First-principles data

1. K2NaP (P63/mmc): r²SCAN+rVV10 energy above hull 0.0 meV/atom, cohesive energy 2.05 eV/atom, density 1.84 g/cm³